Calculated properties

Ca3CoScO6 in R-3c by r²SCAN+U -> average Bader volume of Ca 11.3 Å3, average Bader volume of Co 7.1 Å3, average Bader volume of Sc 8.7 Å3, average Bader volume of O 12.9 Å3
Ca3WN3 in P63/m by r2SCAN -> average Bader volume of Ca 14.2 Å3, average Bader volume of W 22.9 Å3, average Bader volume of N 19.4 Å3
Ta4FeAl in P4/mcc by r2SCAN -> average Bader volume of Ta 17.4 Å3, average Bader volume of Fe 14.6 Å3, average Bader volume of Al 13.9 Å3
Nb4Ni2N in Fd-3m by r2SCAN -> average Bader volume of Nb 14.7 Å3, average Bader volume of Ni 14.2 Å3, average Bader volume of N 9.9 Å3
MgUB2O7 in Pbcm by r2SCAN -> average Bader volume of Mg 4.7 Å3, average Bader volume of U 14.7 Å3, average Bader volume of B 1.8 Å3, average Bader volume of O 16.9 Å3
PbY2CoO6 in P21/c by r²SCAN+U -> average Bader volume of Pb 13.3 Å3, average Bader volume of Y 12.5 Å3, average Bader volume of Co 9.2 Å3, average Bader volume of O 13.2 Å3
MgHfO3 in Pnma by r2SCAN -> average Bader volume of Mg 5.1 Å3, average Bader volume of Hf 9.8 Å3, average Bader volume of O 13.8 Å3
BaSr2MnSe4 in Cmcm by r²SCAN+rVV10 -> average Bader volume of Ba 29.0 Å3, average Bader volume of Sr 19.1 Å3, average Bader volume of Mn 14.8 Å3, average Bader volume of Se 39.4 Å3